First-principles data

| Crystal | Case | Functional | Remark | Harmonic frequency [cm-1] |
|---|---|---|---|---|
| OH-terminated α-cristobalite SiO2(101) with 4.9 single Si-OH groups per nm² | band of the antisymmetric C-H stretch of CH2 bonded to C and Zn (mixed with the antisymmetric C-H stretch of CH3 bonded to C; one mode per cell) at the reacting site after the step Hf-O-H* + ZnEt2 → Hf-O-ZnEt* + C2H6 (earlier: HfCl4 binds at O-H and loses Cl as HCl, then H2O replaces the grafted group's Cl with OH, releasing HCl (three times)), 1.6 nm² cell | rev-vdW-DF2 | such values missed their lab check in r2SCAN+rVV10; the product may have lower forms | 2979 |